First-principles data

| Formula | Symmetry | System | Theory | Remark | Result |
|---|---|---|---|---|---|
| trigonal Mn2Ga2S5 | P-3m1 | neutral gallium vacancy, 36-atom supercell | r²SCAN+rVV10 | not the ground state | net μ_spin per cell 37 μB; highest spin moment of any atom 4.412 μB |
| monoclinic MgY2HfO6 | P2_1/c | oxygen-site phosphorus (site 3 of 3), 1/24 substitution | DFT-PBEsol | - | net μ_spin per cell 1 μB; highest spin moment of any atom 0.418 μB |
| defect stannite zinc selenogallate | - | gallium-site germanium, 1/10 substitution | optB88-vdW | doubtful: the moment doesn't fit the electron count, so bands are partly filled on this k-mesh | net μ_spin per cell 0.771 μB; highest spin moment of any atom 0.125 μB |
| rhombohedral KGdTe2 | R-3m | neutral potassium vacancy, 28-atom supercell | DFT-HSE06 | doubtful | net μ_spin per cell 48 μB |